{"formula": "Ta2IrAl3", "sg": "P63/mmc", "xc": "hybrid DFT (HSE06)", "density of electronic states g(E) within roughly 0.4 eV on either side of the Fermi level [states/eV per atom]": 0.392}
{"formula": "LaMoO4", "sg": "I4_1/amd", "case": "at the lattice parameters of GdMoO4", "xc": "DFT-PBEsol", "density of electronic states g(E) within roughly 0.4 eV on either side of the Fermi level [states/eV per atom]": 0.492, "spin polarisation in the vicinity of the Fermi level [%]": 51.58, "largest atomic spin magnetic moment [μB]": 0.343}
{"formula": "ordered Sn0.5Ge0.4375Si0.0625", "sg": "P3m1", "case": "+1.5% equibiaxial strain in (11-20)", "xc": "DFT (LDA)", "density of electronic states g(E) within roughly 0.4 eV on either side of the Fermi level [states/eV per atom]": 0.146}
{"formula": "AuCrTe2", "sg": "Cm", "case": "at the lattice parameters of AgCrTe2", "xc": "DFT (r2SCAN)", "density of electronic states g(E) within roughly 0.4 eV on either side of the Fermi level [states/eV per atom]": 0.283, "largest atomic spin magnetic moment [μB]": 3.339}
{"formula": "Ta2PdPtGe2", "sg": "Pmc2_1", "xc": "DFT (r2SCAN)", "density of electronic states g(E) within roughly 0.4 eV on either side of the Fermi level [states/eV per atom]": 0.497}
{"formula": "Sc6GeTe4S", "sg": "C2/m", "xc": "hybrid DFT (HSE06)", "density of electronic states g(E) within roughly 0.4 eV on either side of the Fermi level [states/eV per atom]": 0.417}
{"formula": "FeCo4Pt6Mn", "sg": "Pmm2", "xc": "DFT-PBEsol", "density of electronic states g(E) within roughly 0.4 eV on either side of the Fermi level [states/eV per atom]": 1.091, "spin polarisation in the vicinity of the Fermi level [%]": -39.58, "largest atomic spin magnetic moment [μB]": 3.397}
{"formula": "Mn2AlSi", "sg": "I4/mmm", "case": "spins alternating (100) planes", "xc": "r2SCAN-L", "density of electronic states g(E) within roughly 0.4 eV on either side of the Fermi level [states/eV per atom]": 0.644, "largest atomic spin magnetic moment [μB]": 2.377}